DFT results

[DD-RSH-CAM] orthorhombic CaSiN₂, antisite nitrogen on the silicon sublattice, Wyckoff 8c, x = 0.23, y = 0.52, z = 0.81 (remark: further charges may be stable): transition level above valence band (-2/-3) = 3.44 eV, transition level below conduction band (-2/-3) = 2.01 eV
[r²SCAN] triclinic Zr₄Ni₂H₉ in P1̄, neutral vacant zirconium site, Zr-rich chemical potentials, position 2i, (x, y, z) = (0.25, 0.4, 0.58): defect formation energy = 3.08 eV
[r2SCAN+rVV10 with HSE06 band edges] chalcopyrite CuGaTe₂, antisite copper on the gallium sublattice, at the defect's most favorable μ limit (remark: further charges may be stable): formation energy with Fermi level in mid gap = -0.15 eV
[HSE] CuAu-I ordered In₀.₅Ga₀.₅As, complex formed by silicon substituting for gallium and silicon substituting for indium, chemically ordered alloy (remark: Si_Ga–Si_In(+2) can rearrange into a lower defect): binding energy (positive if they attract) (Si_Ga(+1) + Si_In(+1) → Si_Ga–Si_In(+2)) = -0.31 eV
[r2SCAN with HSE06 band edges] monoclinic Zn₄V₂O₉ in P2₁, antisite zinc on the vanadium sublattice, Wyckoff site 2a, x = 0.14, y = 0.17, z = 0.0: zero phonon line (electron capture at charge -2) = 2.15 eV, relaxation energy (electron capture at charge -2) = 0.72 eV, mean phonon energy (electron capture at charge -2) = 51 meV, lower bound on the Huang Rhys factor (electron capture at charge -2) = 14.1, classical barrier to nonradiative capture (electron capture at charge -2) = 0.70 eV, emission peak if radiative (electron capture at charge -2) = 1.43 eV
[DD-RSH-CAM] zinc-blende BN, beryllium substituting for boron (remark: further charges may be stable): zero phonon line (electron capture at charge 0) = 5.89 eV, relaxation energy (electron capture at charge 0) = 0.30 eV, mean phonon energy (electron capture at charge 0) = 136 meV, lower bound on the Huang Rhys factor (electron capture at charge 0) = 2.2, classical barrier to nonradiative capture (electron capture at charge 0) = 25.88 eV, emission peak if radiative (electron capture at charge 0) = 5.58 eV
[r2SCAN with HSE06 band edges] brannerite-type ZnV2O6 in C2/m, Li on Zn's site: unpaired electrons (charge +3) = 0.00, unpaired electrons (charge +2) = 1, unpaired electrons (charge +1) = 0.00, unpaired electrons (charge -1) = 0.00
[r2SCAN+rVV10] Cu2ZnGeTe4 in I-42m, dilute P solute (remark: it replaces Te): heat of solution at saturation = 0.46 eV, change of volume = -20.8 Å³ per solute atom
[HSE] (100) cubic SnF₃ surface in Fm3̄m, terminated by F over Sn₂F₄, from the bulk band edges: ionization potential = 8.31 eV
[r²SCAN] monoclinic ordered Hf₀.₅Zr₀.₅O₂ in Pc, complex formed by silicon substituting for hafnium and a vacant oxygen site, chemically ordered alloy (remark: some electrons of Si_Hf(-2) may be the host's own): binding energy (positive if they attract) (Si_Hf(-2) + v_O(0) → Si_Hf–v_O(-2)) = 1.09 eV
[r2SCAN with HSE06 band edges] tetragonal Hf₂ZrPt₄Sb₄ in I4̄2m, vacant antimony site, 4e site, x = 0, y = 0, z = 0.27, in the growth limit that most favours the defect: formation energy with Fermi level at valence band top (charge +3) = 3.95 eV, formation energy with Fermi level at valence band top (charge +2) = 3.56 eV, formation energy with Fermi level at valence band top (charge 0) = 3.73 eV, formation energy with Fermi level at valence band top (charge -1) = 4.33 eV, formation energy with Fermi level at valence band top (charge -2) = 5.50 eV, formation energy with Fermi level at valence band top (charge -3) = 6.83 eV
[HSE] (010) triclinic Cu₉O₂(PO₄)₄(OH)₂ surface in P1̄, terminated by O over CuO, from the bulk band edges: ionization potential = 8.22 eV
[r2SCAN+rVV10 with HSE06 band edges] sulvanite Cu₃NbTe₄ in P4̄3m, vanadium substituting for niobium: zero phonon line (hole capture at charge -1) = 1.32 eV, relaxation energy (hole capture at charge -1) = 0.06 eV, emission peak if radiative (hole capture at charge -1) = 1.26 eV, emission width at 300 K (hole capture at charge -1) = 0.13 eV
[r2SCAN with HSE06 band edges] monoclinic Ag₂Ti₄O₉ in C2/m, niobium substituting for titanium, 4i site at (0.39, 0, 0.14) (remark: further charges may be stable): zero phonon line (hole capture at charge 0) = 2.71 eV, relaxation energy (hole capture at charge 0) = 0.64 eV, mean phonon energy (hole capture at charge 0) = 79 meV, lower bound on the Huang Rhys factor (hole capture at charge 0) = 8.0, classical barrier to nonradiative capture (hole capture at charge 0) = 1.68 eV, emission peak if radiative (hole capture at charge 0) = 2.07 eV
[r2SCAN+U] Y0.5Ca0.5TiO3 in Pnma, random alloy: mean sizes of spin moments in atomic spheres (Ti) = 0.35 μB
[HSE] YSc3O6 in Ia-3, Mn on Sc's site: zero phonon line (electron capture at charge 0) = 2.88 eV, relaxation energy (electron capture at charge 0) = 1.62 eV, mean phonon energy (electron capture at charge 0) = 69 meV, lower bound on the Huang Rhys factor (electron capture at charge 0) = 23.5, classical barrier to nonradiative capture (electron capture at charge 0) = 0.25 eV, emission peak if radiative (electron capture at charge 0) = 1.26 eV
[r2SCAN with HSE06 band edges] rhombohedral HgCd₂O₃ in R3̄m, vacant cadmium site (remark: further charges may be stable): unpaired electrons (charge +2) = 2, unpaired electrons (charge -1) = 1, unpaired electrons (charge -2) = 0.00
[r²SCAN] (110) cubic CsBC₃BrF₉ surface in P2₁3, terminated by F (out of CF) over a half-occupied layer of F, a half-occupied layer of F, a half-occupied layer of F, F, C (out of CF) and C, from the bulk band edges: ionization potential = 7.95 eV
[r²SCAN] Ru2NbAl in Fm-3m, (100) surface, ending in NbAl over 2 Ru: work function = 4.10 eV
[r2SCAN+rVV10] orthorhombic SiAs in Cmc2₁: exfoliation energy = 16.6 meV/Å², exfoliation energy = 54 meV/atom, layer ionisation energy = 5.72 eV, layer electron affinity = 3.70 eV
[r2SCAN+rVV10] (0001) hexagonal Y₆FeSb₂ surface in P6̄2m, terminated by Y₃Fe over Y₃Sb₂: work function = 3.29 eV
[r2SCAN+rVV10 with HSE06 band edges] rhombohedral ordered Hf₀.₇₅Zr₀.₂₅S₂ in R3̄m, niobium substituting for zirconium (remark: further charges may be stable): zero phonon line (hole capture at charge 0) = 1.09 eV, relaxation energy (hole capture at charge 0) = 0.29 eV, mean phonon energy (hole capture at charge 0) = 32 meV, lower bound on the Huang Rhys factor (hole capture at charge 0) = 8.9, classical barrier to nonradiative capture (hole capture at charge 0) = 0.56 eV, emission peak if radiative (hole capture at charge 0) = 0.80 eV
[HSE] Si, complex formed by a substitutional zinc atom and an oxygen interstitial: binding energy (positive if they attract) (Zn_Si(0) + O_i(0) → Zn_Si–O_i(0)) = 0.84 eV, binding energy (positive if they attract) (Zn_Si(-1) + O_i(0) → Zn_Si–O_i(-1)) = 0.21 eV, binding energy (positive if they attract) (Zn_Si(-2) + O_i(0) → Zn_Si–O_i(-2)) = -0.13 eV
[HSE] hexagonal La₃CuSnSe₇ in P6₃, magnesium substituting for lanthanum (remark: further charges may be stable): transition level above valence band (+1/0) = 0.09 eV, transition level below conduction band (+1/0) = 2.09 eV, transition level above valence band (0/-1) = 0.31 eV, transition level below conduction band (0/-1) = 1.87 eV